First-principles data

Compound; Symmetry; Method; Result
Mn2O(PO4); Pnma; r2SCAN+U and HSE06; "electronic contribution to the dielectric constant 3.71; ionic dielectric constant ε_ion 5.98; index of refraction 1.93; n_max − n_min 0.226; electronic zero-frequency reflectivity R(0) 0.100; optical polarizability 10.7 Å³ per formula unit"
Ba4In2Te2S5; P4/mbm; r2SCAN and r2SCAN+rVV10; "electronic contribution to the dielectric constant 5.83; ionic dielectric constant ε_ion 7.56; index of refraction 2.41; n_max − n_min 0.112; electronic zero-frequency reflectivity R(0) 0.172; optical polarizability 57.0 Å³ per formula unit"
Al2AsP; I-42d; r²SCAN; "electronic contribution to the dielectric constant 7.77; ionic dielectric constant ε_ion 2.10; index of refraction 2.79; n_max − n_min 0.001; electronic zero-frequency reflectivity R(0) 0.223; optical polarizability 14.3 Å³ per formula unit"
RbMnF4; P21/c; HSE06; "electronic contribution to the dielectric constant 2.30; index of refraction 1.52; n_max − n_min 0.020; electronic zero-frequency reflectivity R(0) 0.042; optical polarizability 6.64 Å³ per formula unit"